First-principles data

| compound | system | functional | remark | result |
|---|---|---|---|---|
| gaseous pyrazole | - | ωB97X-D3(BJ) | - | zero-point energy E_ZP 1.964 eV |
| otherwise clean 2×1-reconstructed Si(001) under an in-plane strain of +1.5% | reaction BH2* → BH* + H* (decomposition of an adsorbed fragment; the group's H moves to a surface Si atom that is three or more bonds from its site, and its B atom bonds to a surface Si atom that is two bonds from its site) at the two atoms of one dimer (Si-BH2 and Si-H), 2.44 nm² simulation cell | rev-vdW-DF2//r2SCAN+rVV10 | not checked against measurements; a bare dimer is flat rather than buckled in some state; on this stretched face a flat dimer may be lower; other bonds change too; the surface rearranged as it relaxed | reaction energy ΔE -0.40 eV |